formula; symmetry; functional; result
AlSn4Se6; P1, #1; r2SCAN+rVV10; "electron density of states mass 0.53 m_e; effective density of conduction states at 300 K 9.7e+18 per cm³; distance to the next conduction band 0.75 eV; hole mass 0.58 m_e; hole density of states mass 1.3 m_e; effective density of valence states at 300 K 3.7e+19 per cm³"
KNaTeF6; P312, #149; r²SCAN; "electron density of states mass 1.7 m_e; effective density of conduction states at 300 K 5.4e+19 per cm³; distance to the next conduction band 1.07 eV; hole mass 19 m_e; hole density of states mass 27 m_e; effective density of valence states at 300 K 3.5e+21 per cm³"
C2H6OSe; P-1, #2; r2SCAN+rVV10; "electron density of states mass 0.99 m_e; effective density of conduction states at 300 K 2.5e+19 per cm³; distance to the next conduction band 0.45 eV; hole mass 6.3 m_e; hole density of states mass 8.6 m_e; effective density of valence states at 300 K 6.4e+20 per cm³"
diopside (CaMgSi2O6); C2/c, #15; r²SCAN; "electron density of states mass 0.46 m_e; effective density of conduction states at 300 K 7.8e+18 per cm³; distance to the next conduction band 1.63 eV; hole mass 3.7 m_e; hole density of states mass 5.8 m_e; effective density of valence states at 300 K 3.5e+20 per cm³"
SrCdMn2F8; Cmmm, #65; r2SCAN+U; "electron density of states mass 0.56 m_e; effective density of conduction states at 300 K 1.1e+19 per cm³; distance to the next conduction band of its spin 1.98 eV; hole mass 4.2 m_e; hole density of states mass 9.8 m_e; effective density of valence states at 300 K 7.7e+20 per cm³"
Be(NH3)2Cl2; P21/c; r2SCAN+rVV10; "electron density of states mass 0.46 m_e; effective density of conduction states at 300 K 7.8e+18 per cm³; distance to the next conduction band 1.08 eV; hole mass 7.0 m_e; hole density of states mass 8.9 m_e; effective density of valence states at 300 K 6.7e+20 per cm³"
Sc2BrCl2; C2/m, #12; r2SCAN+rVV10; "electron density of states mass 3.6 m_e; effective density of conduction states at 300 K 1.7e+20 per cm³; distance to the next conduction band 0.13 eV; hole mass 4.6 m_e; hole density of states mass 4.9 m_e; effective density of valence states at 300 K 2.8e+20 per cm³"
CsInMo2O8; P-3m1, #164; r²SCAN; "electron density of states mass 10 m_e; effective density of conduction states at 300 K 8.5e+20 per cm³; distance to the next conduction band 0.12 eV; hole mass 4.5 m_e; hole density of states mass 13 m_e; effective density of valence states at 300 K 1.2e+21 per cm³"
ordered Cs0.5K0.5Cl3; P2/m, #10; r2SCAN+rVV10; "electron density of states mass 5.6 m_e; effective density of conduction states at 300 K 3.3e+20 per cm³; distance to the next conduction band 0.20 eV; hole mass 7.3 m_e; hole density of states mass 6.7 m_e; effective density of valence states at 300 K 4.3e+20 per cm³"
KTlMnCl4; P21/m, #11; r2SCAN+U+rVV10; "electron density of states mass 1.2 m_e; effective density of conduction states at 300 K 3.3e+19 per cm³; distance to the next conduction band of its spin 0.15 eV; hole mass 13 m_e; hole density of states mass 10 m_e; effective density of valence states at 300 K 8e+20 per cm³"
Ba3Al2HfO8; P-3m1, #164; r²SCAN; "electron density of states mass 0.74 m_e; effective density of conduction states at 300 K 1.6e+19 per cm³; distance to the next conduction band 0.03 eV; hole mass 4.1 m_e; hole density of states mass 5.1 m_e; effective density of valence states at 300 K 2.9e+20 per cm³"
W2MoTe2Se4; P3m1, #156; r2SCAN+rVV10; "electron density of states mass 1.6 m_e; effective density of conduction states at 300 K 4.9e+19 per cm³; distance to the next conduction band 0.26 eV; hole mass 0.88 m_e; hole density of states mass 1.7 m_e; effective density of valence states at 300 K 5.6e+19 per cm³"